Relaxed structures from a DFT study of interstitial Co inside the layer in free-standing monolayer 1T-HfS2

They can include metastable forms and reference structures, such as a clean host or a free molecule. Learned potentials proposed many of the starting structures, and made any amorphous part.

A slab (CoHf36S72, charge +2, net moment 3 μB), relaxed in r2SCAN+rVV10:
109
Lattice="21.7999 0 0 -10.8999 18.8793 0 0 0 19" pbc="T T F"
Co 9.085 17.832 7.638
S -1.815 7.326 8.349
S -3.642 10.481 8.331
S 0.012 10.481 8.331
S -5.461 13.642 8.348
S -1.815 13.646 8.33
S 1.831 13.641 8.347
S 19.986 1.024 8.439
S 5.44 1.054 8.414
S 9.085 1.059 8.405
S 12.731 1.053 8.413
S -0.009 4.164 8.416
S 3.634 4.182 8.415
S 7.266 4.194 8.42
S 10.904 4.194 8.42
S 14.537 4.183 8.414
S 18.18 4.164 8.416
S 1.838 7.328 8.363
S 5.461 7.336 8.405
S 9.086 7.343 8.42
S 12.71 7.336 8.406
S 16.333 7.329 8.364
S 3.655 10.477 8.362
S 7.279 10.496 8.413
S 10.893 10.495 8.414
S 14.516 10.477 8.364
S 5.473 13.659 8.414
S 12.698 13.658 8.414
S -7.296 16.788 8.415
S -3.633 16.804 8.362
S 0.003 16.803 8.361
S 3.668 16.786 8.414
S 7.292 16.795 8.437
S 10.88 16.796 8.438
S 1.777 1.024 8.476
S 16.394 1.024 8.474
S 9.086 13.683 8.473
Hf 7.281 0.008 9.841
Hf 10.891 0.008 9.841
Hf -3.654 6.328 9.784
Hf 0.025 6.327 9.783
Hf 3.648 6.298 9.843
Hf 14.523 6.298 9.844
Hf -5.445 9.441 9.79
Hf -1.815 9.447 9.757
Hf 1.816 9.44 9.788
Hf 5.454 9.424 9.842
Hf 12.718 9.424 9.842
Hf -7.245 12.549 9.783
Hf 3.616 12.548 9.782
Hf -3.623 12.581 9.756
Hf -0.005 12.581 9.756
Hf -5.407 15.734 9.783
Hf -1.815 15.729 9.786
Hf 1.776 15.734 9.781
Hf 3.673 0.012 9.861
Hf 14.499 0.012 9.858
Hf 1.848 3.171 9.861
Hf 5.466 3.154 9.866
Hf 9.085 3.151 9.856
Hf 12.705 3.154 9.864
Hf 16.323 3.17 9.859
Hf -1.815 3.265 9.907
Hf 7.274 6.29 9.857
Hf 10.898 6.29 9.858
Hf 9.086 9.424 9.863
Hf 7.261 12.547 9.859
Hf 10.91 12.547 9.86
Hf -8.98 15.673 9.903
Hf 5.348 15.672 9.904
Hf 0.067 0.038 10.042
Hf 18.106 0.037 10.04
Hf 9.085 15.657 10.038
S -3.622 8.401 11.22
S -0.007 8.401 11.219
S -5.433 11.539 11.219
S -1.814 11.537 11.197
S 1.804 11.539 11.219
S -3.625 14.67 11.218
S -0.003 14.67 11.218
S -0.016 2.138 11.332
S 3.635 2.097 11.301
S 7.27 2.088 11.289
S 10.901 2.088 11.288
S 14.536 2.096 11.298
S 18.186 2.137 11.331
S 5.445 5.249 11.29
S 9.085 5.243 11.294
S 12.726 5.248 11.29
S -1.814 5.293 11.27
S 1.805 5.266 11.267
S 16.366 5.265 11.266
S 3.617 8.401 11.256
S 7.261 8.394 11.288
S 10.91 8.394 11.289
S 14.554 8.401 11.257
S 5.426 11.538 11.265
S 9.085 11.537 11.298
S 12.745 11.538 11.266
S -7.223 14.659 11.268
S 3.593 14.659 11.268
S 7.226 14.679 11.328
S 10.945 14.68 11.329
S -9.056 17.794 11.33
S -5.435 17.806 11.266
S -1.814 17.807 11.255
S 1.807 17.806 11.264
S 5.427 17.794 11.328
S 9.085 17.83 11.362

A slab (CoHf36S72, charge +2, net moment 1 μB), relaxed in r2SCAN+rVV10:
109
Lattice="21.7999 0 0 -10.8999 18.8793 0 0 0 19" pbc="T T F"
Co 9.084 17.834 7.761
S 5.446 1.051 8.348
S 9.083 1.054 8.35
S 12.721 1.05 8.346
S 19.984 1.102 8.294
S 14.537 4.196 8.349
S -1.816 7.342 8.346
S 1.823 7.343 8.347
S 16.345 7.342 8.343
S -3.636 10.489 8.341
S 0.004 10.488 8.343
S 3.637 10.485 8.346
S 14.529 10.485 8.342
S -5.453 13.638 8.341
S -1.816 13.64 8.339
S 1.82 13.637 8.343
S -3.632 16.79 8.34
S -0.001 16.789 8.34
S 7.225 16.759 8.296
S 10.942 16.759 8.298
S 1.8 1.046 8.352
S 16.366 1.045 8.35
S -0.012 4.192 8.363
S 3.63 4.197 8.352
S 7.266 4.198 8.354
S 10.901 4.198 8.352
S 18.181 4.191 8.361
S 5.451 7.344 8.356
S 9.083 7.345 8.355
S 12.715 7.343 8.352
S 7.267 10.494 8.354
S 10.898 10.494 8.352
S 5.451 13.65 8.363
S 9.082 13.653 8.353
S 12.715 13.653 8.362
S -7.283 16.776 8.36
S 3.649 16.774 8.359
Hf 0.023 0.015 9.819
Hf 3.649 0.005 9.784
Hf 7.272 0.008 9.789
Hf 10.895 0.008 9.788
Hf 14.518 0.005 9.782
Hf 18.145 0.015 9.82
Hf -1.815 3.215 9.846
Hf 1.829 3.161 9.791
Hf 5.455 3.152 9.79
Hf 9.083 3.152 9.791
Hf 12.712 3.152 9.788
Hf 16.339 3.161 9.786
Hf -3.647 6.315 9.773
Hf 0.015 6.315 9.775
Hf 3.642 6.297 9.796
Hf 7.27 6.294 9.794
Hf 10.897 6.294 9.792
Hf 14.526 6.297 9.791
Hf -5.448 9.442 9.783
Hf -1.816 9.446 9.776
Hf 1.816 9.442 9.788
Hf 5.453 9.433 9.796
Hf 9.083 9.436 9.793
Hf 12.714 9.433 9.793
Hf -3.629 12.586 9.772
Hf -0.004 12.586 9.774
Hf 3.625 12.565 9.773
Hf 7.262 12.572 9.792
Hf 10.905 12.573 9.789
Hf 14.542 12.565 9.769
Hf -9.026 15.7 9.85
Hf -5.426 15.738 9.767
Hf -1.816 15.733 9.78
Hf 1.794 15.737 9.769
Hf 5.394 15.699 9.847
Hf 9.084 15.709 9.816
S -0.003 2.091 11.23
S 3.629 2.094 11.224
S 7.265 2.097 11.226
S 10.904 2.097 11.225
S 14.539 2.095 11.221
S 18.17 2.092 11.228
S 1.813 5.247 11.225
S 5.449 5.243 11.23
S 9.085 5.244 11.23
S 12.719 5.242 11.227
S 16.355 5.246 11.221
S -1.817 5.259 11.239
S -3.632 8.393 11.219
S -0.002 8.393 11.221
S 3.631 8.394 11.227
S 7.268 8.393 11.231
S 10.901 8.393 11.229
S 14.537 8.393 11.223
S -5.449 11.541 11.216
S -1.817 11.541 11.214
S 1.815 11.542 11.22
S 5.447 11.542 11.225
S 9.085 11.544 11.226
S 12.721 11.542 11.222
S -7.253 14.678 11.236
S -3.634 14.685 11.215
S 0.001 14.685 11.216
S 3.622 14.679 11.237
S 7.273 14.692 11.231
S 10.894 14.691 11.23
S -9.091 17.834 11.228
S -5.452 17.827 11.218
S -1.816 17.829 11.22
S 1.82 17.828 11.218
S 5.458 17.833 11.227
S 9.083 17.833 11.222

A slab (CoHf36S72, net moment 1 μB), relaxed in r2SCAN+rVV10:
109
Lattice="21.7999 0 0 -10.8999 18.8793 0 0 0 19" pbc="T T F"
S 1.881 1.086 8.026
S 16.29 1.085 8.029
S 19.983 1.134 8.017
S 9.084 13.563 8.025
S 7.192 16.74 8.018
S 10.976 16.739 8.016
S 5.477 1.059 8.068
S 9.085 1.052 8.077
S 12.691 1.059 8.068
S 0.016 4.225 8.067
S 3.656 4.214 8.068
S 7.274 4.199 8.077
S 10.894 4.199 8.077
S 14.513 4.213 8.068
S 18.151 4.224 8.068
S 5.454 7.341 8.076
S 9.084 7.334 8.076
S 12.715 7.34 8.076
S -1.816 7.354 8.095
S 1.816 7.353 8.091
S 16.352 7.353 8.091
S -3.628 10.492 8.105
S -0.004 10.492 8.105
S 3.624 10.485 8.091
S 7.262 10.461 8.067
S 10.906 10.461 8.067
S 14.544 10.485 8.092
S -5.44 13.63 8.096
S -1.816 13.63 8.105
S 1.807 13.63 8.096
S 5.433 13.608 8.068
S 12.735 13.606 8.068
S -7.232 16.781 8.068
S -3.624 16.775 8.092
S -0.007 16.775 8.092
S 3.601 16.781 8.069
Co 9.085 17.83 8.193
Hf 3.679 0.002 9.498
Hf 14.489 0.003 9.497
Hf 0.139 0.081 9.497
Hf 18.03 0.079 9.504
Hf 9.084 3.149 9.519
Hf 19.984 3.133 9.473
Hf 1.842 3.184 9.495
Hf 5.463 3.154 9.518
Hf 12.706 3.154 9.518
Hf 16.327 3.184 9.498
Hf -3.627 6.294 9.529
Hf -0.005 6.294 9.528
Hf 3.636 6.306 9.515
Hf 7.269 6.292 9.518
Hf 10.899 6.292 9.519
Hf 14.532 6.305 9.515
Hf -5.445 9.443 9.535
Hf -1.816 9.441 9.547
Hf 1.813 9.443 9.534
Hf 5.441 9.431 9.515
Hf 9.084 9.425 9.516
Hf 12.727 9.431 9.514
Hf 7.247 12.545 9.496
Hf 10.923 12.545 9.498
Hf -7.261 12.592 9.529
Hf -3.631 12.586 9.547
Hf 0 12.586 9.547
Hf 3.63 12.592 9.528
Hf 9.083 15.571 9.497
Hf -5.452 15.727 9.531
Hf -1.816 15.728 9.535
Hf 1.819 15.727 9.53
Hf 5.462 15.74 9.475
Hf 12.704 15.74 9.471
Hf -3.62 18.876 9.515
Hf -0.011 18.876 9.516
S 9.085 17.83 10.699
S 0.022 2.129 10.934
S 3.642 2.103 10.936
S 14.525 2.104 10.937
S 18.146 2.13 10.936
S -1.816 5.232 10.948
S 9.084 11.527 10.935
S 7.253 14.65 10.934
S 10.916 14.65 10.934
S -7.277 14.691 10.949
S 3.646 14.69 10.949
S -9.046 17.834 10.934
S 5.413 17.834 10.937
S 7.271 2.099 10.954
S 10.897 2.1 10.955
S 1.828 5.249 10.955
S 5.454 5.248 10.954
S 9.084 5.245 10.957
S 12.715 5.248 10.954
S 16.34 5.249 10.956
S -3.635 8.388 10.975
S 0.004 8.389 10.975
S 3.639 8.389 10.965
S 7.267 8.387 10.954
S 10.902 8.387 10.953
S 14.529 8.389 10.965
S -5.453 11.537 10.975
S -1.816 11.538 10.984
S 1.821 11.537 10.975
S 5.453 11.526 10.955
S 12.715 11.526 10.956
S -3.633 14.688 10.976
S 0.002 14.688 10.976
S -5.44 17.839 10.956
S -1.816 17.836 10.966
S 1.809 17.838 10.956

A slab (CoHf36S72, net moment 1 μB), relaxed in r2SCAN+rVV10:
109
Lattice="21.7999 0 0 -10.8999 18.8793 0 0 0 19" pbc="T T F"
Co 9.085 17.83 7.783
S 1.808 1.043 8.313
S 5.45 1.049 8.325
S 9.084 1.048 8.323
S 12.719 1.048 8.326
S 16.361 1.043 8.315
S 19.984 1.11 8.266
S -0.01 4.193 8.336
S 3.634 4.195 8.325
S 7.267 4.195 8.326
S 10.902 4.195 8.326
S 14.535 4.195 8.326
S 18.179 4.192 8.336
S -1.816 7.341 8.319
S 1.821 7.344 8.323
S 5.45 7.343 8.322
S 9.085 7.343 8.326
S 12.718 7.342 8.323
S 16.347 7.344 8.324
S -3.635 10.487 8.327
S 0.003 10.487 8.327
S 3.635 10.485 8.324
S 7.268 10.49 8.326
S 10.901 10.49 8.325
S 14.534 10.485 8.324
S -5.45 13.636 8.319
S -1.816 13.638 8.327
S 1.819 13.636 8.319
S 5.448 13.647 8.337
S 9.084 13.647 8.314
S 12.72 13.646 8.336
S 10.955 16.75 8.266
S -7.273 16.774 8.336
S -3.629 16.784 8.324
S -0.002 16.784 8.324
S 3.643 16.774 8.338
S 7.215 16.751 8.267
Hf 0.022 0.011 9.78
Hf 3.646 0.002 9.76
Hf 7.27 0.003 9.767
Hf 10.899 0.003 9.768
Hf 14.523 0.002 9.762
Hf 18.149 0.011 9.783
Hf 5.453 3.148 9.764
Hf 9.084 3.148 9.763
Hf 12.715 3.148 9.764
Hf -1.816 3.202 9.814
Hf 1.825 3.155 9.76
Hf 16.344 3.155 9.761
Hf -3.643 6.307 9.754
Hf 0.012 6.307 9.755
Hf 3.638 6.294 9.767
Hf 7.269 6.293 9.763
Hf 10.9 6.293 9.764
Hf 14.531 6.294 9.767
Hf -5.447 9.44 9.77
Hf -1.816 9.442 9.761
Hf 1.816 9.44 9.769
Hf 5.452 9.436 9.768
Hf 9.085 9.437 9.764
Hf 12.717 9.437 9.767
Hf -7.258 12.57 9.754
Hf -3.63 12.585 9.76
Hf -0.001 12.585 9.761
Hf 3.627 12.569 9.755
Hf 7.263 12.576 9.761
Hf 10.906 12.575 9.761
Hf -9.035 15.706 9.812
Hf -5.431 15.735 9.755
Hf -1.816 15.731 9.769
Hf 1.798 15.735 9.755
Hf 5.402 15.705 9.816
Hf 9.084 15.708 9.782
S 0 2.09 11.201
S 3.631 2.096 11.196
S 7.266 2.098 11.201
S 10.902 2.099 11.201
S 14.538 2.096 11.197
S 18.169 2.091 11.202
S 1.815 5.243 11.206
S 5.451 5.243 11.201
S 9.084 5.244 11.204
S 12.718 5.243 11.202
S 16.354 5.243 11.206
S -1.816 5.252 11.216
S -3.631 8.39 11.202
S 0 8.39 11.202
S 3.634 8.391 11.202
S 7.269 8.391 11.201
S 10.9 8.392 11.201
S 14.535 8.391 11.202
S -5.449 11.539 11.202
S -1.816 11.537 11.206
S 1.818 11.539 11.202
S 5.451 11.54 11.206
S 9.085 11.541 11.197
S 12.718 11.54 11.206
S -7.26 14.68 11.216
S -3.633 14.683 11.202
S 0.002 14.683 11.202
S 3.627 14.68 11.217
S 7.274 14.688 11.203
S 10.896 14.688 11.202
S -9.089 17.833 11.201
S -5.452 17.829 11.206
S -1.816 17.83 11.202
S 1.82 17.829 11.207
S 5.458 17.833 11.203
S 9.085 17.831 11.2

A slab (CoHf36S72, charge +1, net moment 2 μB), relaxed in r2SCAN+rVV10:
109
Lattice="21.7999 0 0 -10.8999 18.8793 0 0 0 19" pbc="T T F"
Co 9.084 17.831 7.761
S 1.808 1.044 8.333
S 5.452 1.048 8.338
S 9.087 1.049 8.347
S 12.719 1.046 8.35
S 16.359 1.043 8.347
S 19.982 1.105 8.287
S -0.011 4.194 8.349
S 3.634 4.197 8.338
S 7.269 4.196 8.343
S 10.903 4.195 8.347
S 14.536 4.194 8.345
S -1.815 7.341 8.336
S 1.824 7.344 8.337
S 5.452 7.345 8.346
S 9.085 7.343 8.346
S 12.717 7.341 8.347
S 16.345 7.342 8.338
S -3.635 10.487 8.335
S 0.005 10.489 8.338
S 3.638 10.486 8.344
S 7.265 10.491 8.347
S 10.901 10.49 8.343
S 14.532 10.483 8.337
S -5.45 13.637 8.335
S -1.813 13.64 8.338
S 1.82 13.637 8.348
S 9.083 13.646 8.344
S -7.272 16.772 8.348
S -3.627 16.786 8.338
S 0.001 16.787 8.345
S 7.219 16.754 8.292
S 10.95 16.752 8.286
S 18.179 4.191 8.352
S 5.445 13.647 8.362
S 12.72 13.646 8.351
S 3.642 16.771 8.363
Hf 0.022 0.01 9.791
Hf 3.649 0.003 9.77
Hf 7.273 0.007 9.782
Hf 10.896 0.008 9.794
Hf 14.521 0.002 9.785
Hf 18.15 0.008 9.801
Hf 5.455 3.149 9.778
Hf 12.715 3.149 9.784
Hf -1.815 3.208 9.833
Hf 1.828 3.158 9.77
Hf 9.084 3.15 9.782
Hf 16.342 3.156 9.782
Hf 0.016 6.31 9.764
Hf 3.642 6.294 9.783
Hf 7.271 6.292 9.781
Hf 10.899 6.292 9.785
Hf 14.527 6.294 9.786
Hf 18.153 6.309 9.763
Hf -5.448 9.44 9.78
Hf -1.816 9.443 9.767
Hf 1.816 9.439 9.782
Hf 5.455 9.432 9.792
Hf 9.085 9.436 9.783
Hf 12.715 9.432 9.784
Hf -3.629 12.584 9.766
Hf -0.003 12.583 9.775
Hf 3.625 12.562 9.776
Hf 7.262 12.572 9.782
Hf 10.907 12.572 9.779
Hf 14.542 12.566 9.762
Hf -9.03 15.704 9.83
Hf -5.427 15.736 9.765
Hf -1.817 15.732 9.783
Hf 1.791 15.737 9.776
Hf 5.393 15.7 9.845
Hf 9.083 15.707 9.799
S 0.002 2.089 11.21
S 3.63 2.095 11.206
S 7.265 2.099 11.217
S 10.901 2.101 11.223
S 14.538 2.097 11.218
S 18.172 2.091 11.217
S 1.815 5.243 11.21
S 5.451 5.242 11.217
S 9.083 5.244 11.22
S 12.718 5.243 11.221
S 16.356 5.246 11.214
S -1.815 5.256 11.225
S -3.63 8.39 11.21
S -0.002 8.39 11.211
S 3.632 8.39 11.219
S 7.27 8.39 11.221
S 10.9 8.393 11.22
S 14.536 8.393 11.217
S -5.448 11.54 11.209
S -1.818 11.536 11.208
S 1.815 11.536 11.218
S 5.45 11.54 11.221
S 9.086 11.542 11.215
S 12.72 11.541 11.212
S -7.256 14.679 11.224
S -3.635 14.682 11.211
S -0.001 14.682 11.219
S 3.624 14.678 11.239
S 7.277 14.69 11.221
S 10.896 14.69 11.217
S -9.089 17.836 11.211
S -5.452 17.829 11.209
S -1.819 17.829 11.22
S 1.819 17.828 11.223
S 5.46 17.834 11.223
S 9.087 17.832 11.207

A slab (CoHf36S72, charge +2, net moment 3 μB), relaxed in HSE06:
109
Lattice="21.8967 0 0 -10.9484 18.9631 0 0 0 19" pbc="T T F"
Co 9.123 17.912 7.557
S -1.823 7.36 8.393
S 1.846 7.363 8.41
S 16.404 7.363 8.41
S -3.659 10.529 8.373
S 0.013 10.529 8.374
S 3.672 10.525 8.41
S 14.579 10.525 8.409
S -5.486 13.704 8.391
S -1.823 13.71 8.373
S 1.84 13.704 8.394
S -3.648 16.881 8.409
S 0.003 16.881 8.41
S 1.775 1.026 8.542
S 16.475 1.025 8.544
S 20.073 1.003 8.513
S 5.461 1.059 8.467
S 9.126 1.064 8.455
S 12.79 1.058 8.469
S -0.008 4.183 8.466
S 3.647 4.2 8.467
S 7.297 4.213 8.471
S 10.954 4.213 8.471
S 14.603 4.199 8.468
S 18.258 4.182 8.466
S 5.484 7.371 8.456
S 9.125 7.38 8.471
S 12.766 7.37 8.455
S 7.311 10.547 8.468
S 10.938 10.547 8.467
S 5.498 13.721 8.466
S 12.751 13.721 8.463
S 9.124 13.755 8.542
S -7.33 16.866 8.463
S 3.684 16.865 8.467
S 7.345 16.883 8.513
S 10.904 16.884 8.511
Hf -3.671 6.36 9.827
Hf 0.025 6.36 9.827
Hf -5.47 9.484 9.829
Hf -1.823 9.492 9.796
Hf 1.823 9.484 9.831
Hf -7.276 12.604 9.824
Hf -3.64 12.638 9.795
Hf -0.007 12.638 9.796
Hf 3.63 12.604 9.827
Hf -5.429 15.805 9.825
Hf -1.823 15.8 9.83
Hf 1.782 15.804 9.827
Hf 3.688 0.013 9.913
Hf 7.312 0.009 9.887
Hf 10.938 0.009 9.888
Hf 14.563 0.013 9.915
Hf 1.855 3.187 9.914
Hf 5.489 3.169 9.913
Hf 9.125 3.166 9.902
Hf 12.761 3.169 9.914
Hf 16.396 3.187 9.915
Hf -1.823 3.287 9.949
Hf 3.664 6.328 9.888
Hf 7.305 6.319 9.902
Hf 10.946 6.319 9.902
Hf 14.587 6.328 9.888
Hf 5.477 9.468 9.888
Hf 9.125 9.467 9.913
Hf 12.774 9.468 9.887
Hf 7.292 12.605 9.914
Hf 10.958 12.605 9.913
Hf -9.013 15.741 9.946
Hf 5.366 15.74 9.95
Hf 0.066 0.038 10.12
Hf 18.184 0.038 10.122
Hf 9.125 15.729 10.12
S -1.824 11.59 11.233
S 3.651 2.107 11.347
S 7.302 2.098 11.332
S 10.948 2.098 11.332
S 14.6 2.108 11.348
S -1.823 5.322 11.309
S 1.81 5.294 11.31
S 5.468 5.274 11.332
S 9.125 5.268 11.335
S 12.782 5.275 11.332
S 16.44 5.294 11.31
S -3.638 8.443 11.257
S -0.009 8.442 11.257
S 3.63 8.441 11.297
S 7.291 8.433 11.332
S 10.959 8.433 11.331
S 14.62 8.441 11.296
S -5.456 11.592 11.256
S 1.809 11.592 11.258
S 5.445 11.59 11.31
S 9.125 11.59 11.347
S 12.805 11.591 11.308
S -7.251 14.723 11.307
S -3.642 14.734 11.256
S -0.005 14.734 11.257
S 3.604 14.723 11.31
S -5.459 17.883 11.308
S -1.824 17.886 11.297
S 1.812 17.884 11.311
S -0.021 2.158 11.384
S 18.272 2.159 11.385
S 7.246 14.744 11.384
S 11.006 14.745 11.382
S -9.09 17.865 11.382
S 5.443 17.865 11.385
S 9.126 17.91 11.443

A slab (CoHf36S72, charge +1, net moment 2 μB), relaxed in HSE06:
109
Lattice="21.8967 0 0 -10.9484 18.9631 0 0 0 19" pbc="T T F"
Co 9.119 17.913 7.715
S 20.07 1.117 8.347
S 7.245 16.827 8.347
S 10.999 16.828 8.337
S 1.819 1.053 8.386
S 5.475 1.053 8.392
S 9.127 1.054 8.399
S 12.777 1.052 8.402
S 16.428 1.051 8.397
S -0.014 4.213 8.414
S 3.648 4.215 8.396
S 7.3 4.214 8.396
S 10.952 4.213 8.399
S 14.602 4.213 8.402
S 18.262 4.212 8.417
S -1.824 7.373 8.401
S 1.829 7.376 8.397
S 5.474 7.375 8.398
S 9.125 7.375 8.395
S 12.775 7.373 8.399
S 16.42 7.374 8.398
S -3.65 10.532 8.395
S 0.004 10.533 8.397
S 3.651 10.531 8.396
S 7.298 10.537 8.394
S 10.95 10.535 8.391
S 14.598 10.529 8.391
S -5.472 13.695 8.391
S -1.822 13.698 8.394
S 1.827 13.697 8.399
S 5.469 13.71 8.412
S 9.122 13.703 8.385
S 12.779 13.708 8.4
S -7.305 16.847 8.401
S 3.66 16.847 8.416
S -3.643 16.86 8.391
S 0 16.86 8.397
Hf 0.022 0.012 9.829
Hf 3.665 0.003 9.82
Hf 7.305 0.007 9.833
Hf 10.944 0.006 9.839
Hf 14.584 0.002 9.836
Hf 18.228 0.012 9.839
Hf 1.835 3.172 9.828
Hf 5.479 3.163 9.828
Hf 9.125 3.164 9.831
Hf 12.77 3.163 9.836
Hf 16.415 3.172 9.835
Hf 0.016 6.34 9.824
Hf 3.659 6.323 9.837
Hf 7.303 6.32 9.829
Hf 10.947 6.32 9.831
Hf 14.591 6.323 9.84
Hf 18.234 6.34 9.826
Hf -5.472 9.483 9.834
Hf -1.824 9.486 9.827
Hf 1.825 9.483 9.836
Hf 5.478 9.474 9.835
Hf 9.125 9.477 9.827
Hf 12.771 9.474 9.832
Hf -3.645 12.64 9.822
Hf -0.003 12.64 9.826
Hf 3.642 12.62 9.822
Hf 7.295 12.628 9.826
Hf 10.954 12.628 9.819
Hf 14.607 12.62 9.812
Hf -5.45 15.807 9.812
Hf -1.824 15.802 9.833
Hf 1.802 15.806 9.824
Hf 9.124 15.779 9.829
Hf -1.823 3.226 9.896
Hf -9.066 15.77 9.879
Hf 5.418 15.769 9.895
S 9.128 17.908 11.231
S 0.002 2.091 11.261
S 3.646 2.102 11.256
S 7.297 2.108 11.263
S 10.949 2.109 11.267
S 14.603 2.105 11.266
S 18.25 2.093 11.266
S -1.823 5.282 11.285
S 1.825 5.266 11.264
S 5.476 5.265 11.263
S 9.124 5.268 11.264
S 12.772 5.267 11.267
S 16.425 5.268 11.267
S -3.648 8.43 11.266
S 0 8.429 11.266
S 3.651 8.429 11.266
S 7.303 8.429 11.263
S 10.947 8.431 11.262
S 14.598 8.431 11.265
S -5.474 11.592 11.259
S -1.825 11.59 11.26
S 1.825 11.59 11.265
S 5.476 11.591 11.262
S 9.127 11.595 11.254
S 12.774 11.594 11.254
S -7.288 14.744 11.27
S -3.652 14.749 11.259
S 0 14.748 11.264
S 3.638 14.741 11.284
S 7.314 14.756 11.26
S 10.94 14.757 11.251
S -9.134 17.914 11.252
S -5.477 17.907 11.255
S -1.826 17.909 11.265
S 1.826 17.908 11.266
S 5.489 17.915 11.266

A slab (CoHf36S72, net moment 1 μB), relaxed in HSE06:
109
Lattice="21.8967 0 0 -10.9484 18.9631 0 0 0 19" pbc="T T F"
S 1.892 1.09 8.019
S 16.36 1.089 8.021
S 20.074 1.145 8.008
S 9.124 13.622 8.023
S 7.22 16.808 8.01
S 11.03 16.809 8.008
S 5.502 1.062 8.071
S 9.124 1.055 8.083
S 12.746 1.062 8.072
S 0.015 4.245 8.071
S 3.672 4.232 8.071
S 7.307 4.218 8.082
S 10.942 4.218 8.082
S 14.577 4.232 8.071
S 18.234 4.245 8.072
S -1.824 7.387 8.106
S 1.823 7.386 8.1
S 5.477 7.373 8.083
S 9.124 7.366 8.083
S 12.772 7.373 8.084
S 16.425 7.386 8.1
S -3.643 10.538 8.119
S -0.006 10.538 8.119
S 3.639 10.53 8.101
S 7.293 10.507 8.073
S 10.954 10.508 8.073
S 14.609 10.531 8.101
S -5.462 13.688 8.107
S -1.825 13.688 8.119
S 1.813 13.688 8.107
S 5.453 13.667 8.073
S 12.794 13.667 8.073
S -3.64 16.848 8.101
S -0.009 16.848 8.101
S -7.263 16.852 8.072
S 3.615 16.851 8.073
Co 9.125 17.908 8.087
Hf 3.693 0.001 9.493
Hf 14.555 0.001 9.493
Hf 0.128 0.073 9.469
Hf 18.122 0.073 9.474
Hf 20.073 3.142 9.473
Hf 1.849 3.195 9.493
Hf 5.487 3.166 9.518
Hf 9.124 3.162 9.521
Hf 12.762 3.166 9.518
Hf 16.4 3.195 9.492
Hf -3.643 6.32 9.532
Hf -0.006 6.32 9.532
Hf 3.652 6.332 9.518
Hf 7.301 6.32 9.521
Hf 10.947 6.32 9.521
Hf 14.597 6.332 9.518
Hf -5.47 9.484 9.542
Hf 1.82 9.483 9.542
Hf 5.465 9.473 9.519
Hf 9.124 9.468 9.519
Hf 12.783 9.474 9.519
Hf -7.295 12.648 9.534
Hf 3.646 12.647 9.533
Hf 7.279 12.604 9.495
Hf 10.968 12.605 9.495
Hf 9.125 15.656 9.474
Hf -5.478 15.797 9.534
Hf -1.825 15.797 9.542
Hf 1.828 15.797 9.533
Hf 5.49 15.811 9.474
Hf 12.757 15.812 9.474
Hf -3.638 18.958 9.518
Hf -0.011 18.958 9.518
Hf -1.825 9.481 9.558
Hf -3.648 12.641 9.559
Hf -0.001 12.641 9.558
S 9.126 17.91 10.679
S 0.023 2.127 10.92
S 3.657 2.11 10.93
S 14.592 2.11 10.929
S 18.227 2.128 10.922
S -1.824 5.246 10.945
S 9.123 11.581 10.931
S 7.291 14.72 10.922
S 10.958 14.721 10.924
S -7.315 14.759 10.947
S 3.666 14.758 10.946
S -9.094 17.918 10.922
S 5.446 17.918 10.922
S 7.302 2.109 10.952
S 10.946 2.109 10.952
S 1.835 5.265 10.953
S 5.478 5.268 10.952
S 9.124 5.267 10.955
S 12.771 5.268 10.952
S 16.413 5.265 10.952
S -3.653 8.422 10.979
S 0.004 8.421 10.979
S 3.656 8.423 10.966
S 7.299 8.424 10.953
S 10.949 8.424 10.953
S 14.591 8.423 10.966
S -5.48 11.587 10.979
S -1.825 11.587 10.992
S 1.831 11.587 10.979
S 5.48 11.58 10.954
S 12.767 11.581 10.954
S -3.652 14.754 10.979
S 0.003 14.754 10.979
S -5.47 17.919 10.953
S -1.825 17.917 10.966
S 1.82 17.919 10.953
